trigonal Te, ε$_{biax}$ = -2.4% in the (0001) plane, all other strains zero | r2SCAN+D3(BJ) | ΔE vs. the undeformed cell: 5.868 meV atom⁻¹ | average in-plane stress (tensile positive): -1.177 GPa
ordered Ge$_{0.125}$Si$_{0.875}$ (#160), -1.5% biaxial strain parallel to (0001) | MACE-MPA-0 (machine-learned potential) | ΔE vs. the undeformed cell: 5.734 meV atom⁻¹ | average in-plane stress (tensile positive): -3.008 GPa
ordered Sn$_{0.5}$Ge$_{0.5}$O$_{2}$ (#65), under uniaxial strain of +2.4% in the [010] direction | PET-OMat-S (machine-learned potential) | ΔE vs. the undeformed cell: 6.629 meV atom⁻¹ | axial stress under uniaxial loading (tensile positive): 7.571 GPa
CuAlPBr, sheet, -1% biaxial strain in its plane | LDA | ΔE vs. the undeformed cell: 0.959 meV atom⁻¹ | average in-plane stress (tensile positive): -0.694 N/m
ordered In$_{0.5}$Ga$_{0.5}$Se$_{0.75}$Te$_{0.25}$ (#156), +2.4% shear, axes [11$\bar{2}$0] and [0001] | PBE+D3(BJ) | ΔE vs. the undeformed cell: 0.458 meV atom⁻¹ | shear stress τ: 0.215 GPa
TiWNi$_{4}$ (#12), +2% biaxial strain parallel to (010) | MACE-MPA-0 (machine-learned potential) | ΔE vs. the undeformed cell: 8.462 meV atom⁻¹ | average in-plane stress (tensile positive): 5.533 GPa
In$_{6}$PAs$_{4}$Sb (#156), under uniaxial strain of +1.2% in the [0001] direction | PET-OMat-S (machine-learned potential) | ΔE vs. the undeformed cell: 1.012 meV atom⁻¹ | axial stress under uniaxial loading (tensile positive): 0.914 GPa
MgSnN2 (P3m1), -3% biaxial strain in the (0001) plane | r2SCAN+D3(BJ) | ΔE vs. the undeformed cell: 24.14 meV atom⁻¹ | average in-plane stress (tensile positive): -9.696 GPa
SiO$_{2}$ (#181), +0.8% biaxial strain parallel to (0001) | PET-MAD-S 1.6 (machine-learned potential) | ΔE vs. the undeformed cell: 0.776 meV atom⁻¹ | average in-plane stress (tensile positive): 1.139 GPa
As$_{2}$O$_{5}$ (#43), ε$_{biax}$ = +2.4% in the (100) plane, all other strains zero | MACE-MPA-0 (machine-learned potential) | ΔE vs. the undeformed cell: 2.855 meV atom⁻¹ | average in-plane stress (tensile positive): 1.070 GPa
tetragonal ZrO$_{2}$, -1.6% biaxial strain parallel to (001) | LAK | ΔE vs. the undeformed cell: 11.07 meV atom⁻¹ | average in-plane stress (tensile positive): -9.250 GPa
ReMoS$_{4}$, two-dimensional (2D) nanosheet, ε$_{yy}$ = +1.6%, other strain components zero, y in-plane and ⊥ shortest lattice vector | PET-OMAD-S (machine-learned potential) | ΔE vs. the undeformed cell: 2.162 meV atom⁻¹ | in-plane uniaxial stress (+ tensile, − compressive): 1.574 N/m
Fe$_{2}$Co$_{3}$Pt$_{3}$ (#115), +4.5% shear, axes [001] and [100] | EAM (force field) | ΔE vs. the undeformed cell: 6.961 meV atom⁻¹ | shear stress τ: 4.031 GPa
In2SeS (R3m), +0.75% uniaxial strain along [0001] | PBE+D3(BJ) | ΔE vs. the undeformed cell: 0.122 meV atom⁻¹ | axial stress under uniaxial loading (tensile positive): 0.214 GPa
PtNi$_{4}$Zn$_{5}$ (#12), under uniaxial strain of -1.5% in the [100] direction | PET-OMat-S (machine-learned potential) | ΔE vs. the undeformed cell: 0.931 meV atom⁻¹ | axial stress under uniaxial loading (tensile positive): -1.524 GPa
Y$_{2}$GeSnO$_{7}$ (#8), -0.75% biaxial strain parallel to (010) | PBE | ΔE vs. the undeformed cell: 0.855 meV atom⁻¹ | average in-plane stress (tensile positive): -1.182 GPa